Simulation summary

Au4PbBi (I-4m2), Sb substituting for Bi, under -0.8% of biaxial strain in the (001) plane, 1 in 4 by LDA → density of states within about 0.4 eV of the Fermi level 0.327 states/eV per atom
BiAu₂In (P6̄m2), Al_In center, 1 out of 8 by PBEsol (remark: doubtful) → density of states within about 0.4 eV of the Fermi level 0.351 states/eV per atom
WZrS₄ (Pc), Sb_S center (next to 5 S, 2 W and 2 Zr), 6.25% Sb substitution by SCAN → density of states within about 0.4 eV of the Fermi level 0.409 states/eV per atom
Nb₅Se₄ (I4/m), Nbᵢ⁰ center, supercell size: 27 atoms by PBEsol → density of states within about 0.4 eV of the Fermi level 0.574 states/eV per atom
maslovite (BiPtTe) by SCAN → density of states within about 0.4 eV of the Fermi level 0.445 states/eV per atom
Mo₃TiCN₃ (P3m1) by PBEsol → density of states within about 0.4 eV of the Fermi level 0.453 states/eV per atom
ordered Hf₀.₂₅Zr₀.₇₅ (P6₃/mmc), Na_Zr center, 16.7% Na substitution by PBEsol → density of states within about 0.4 eV of the Fermi level 1.117 states/eV per atom
Si₇C (P4̄m2), v_Si⁰ center (site 3 of 4), supercell size: 32 atoms by GFN1-xTB (tight binding) → density of states within about 0.4 eV of the Fermi level 0.273 states/eV per atom
Sn₄Mn₃MgNi₈ (Pm3̄m) by PBE → density of states within about 0.4 eV of the Fermi level 0.608 states/eV per atom, spin polarisation near the Fermi level -18.60 %, largest spin moment on one atom 3.537 μB, energy of mixing from Ni2MnSn and Ni2MgSn in the Fm-3m structure 0.903 meV/atom
TiGeSi (Fdd2), Zr_Ti center, 8.33% Zr substitution by r²SCAN+D3(BJ) → density of states within about 0.4 eV of the Fermi level 0.331 states/eV per atom
AuPt₃ (Pm3̄m) by r2SCAN → density of states within about 0.4 eV of the Fermi level 0.985 states/eV per atom, shear modulus (Hill average) 54.45 GPa, Young's modulus (Hill average) 151.9 GPa, Poisson's ratio (Hill average) 0.395, longitudinal speed of sound in a polycrystal 3.904 km/s, transverse speed of sound in a polycrystal 1.630 km/s
Pd₄Y₃ (R3̄) by PBEsol → density of states within about 0.4 eV of the Fermi level 0.517 states/eV per atom
nickel diselenide (Pa3̄) by PBE → density of states within about 0.4 eV of the Fermi level 0.596 states/eV per atom
Ga₂AlTiO₆ (R3) by vdW-DF2 (remark: doubtful) → density of states within about 0.4 eV of the Fermi level 0.304 states/eV per atom, spin polarisation near the Fermi level 95.26 %
Ti4Al2BC (P-3m1), N substituting for C, 1 in 4 by PBEsol → density of states within about 0.4 eV of the Fermi level 0.563 states/eV per atom
Ti4CN3 (R-3m), O substituting for N (site 2 of 2), 8.33% O by PBEsol → density of states within about 0.4 eV of the Fermi level 0.359 states/eV per atom